First-principles data

The (11-20) surface of ordered Sn₂.₅Ge₀.₅C₂ (space group R3m, no. 160) (3.7 Å film) was studied in r2SCAN, where its E_surf equals 0.9 J m⁻².